Calculated properties

tetragonal Cd1 Se2 Sn1 [P4/mmm] by DFT-PBE => enthalpy of formation -0.5 eV atom⁻¹
hexagonal Al1 C2 Nb3 [P6<sub>3</sub>/mmc] by DFT-PBEsol => enthalpy of formation -0.7 eV atom⁻¹
triclinic Ag2 As2 Cu1 Hg1 S6 [P1] by DFT (LDA) => enthalpy of formation -0.2 eV atom⁻¹
Be1 C1 Si1 Te1, 2D sheet by DFT-PBE => enthalpy of formation 0.6 eV atom⁻¹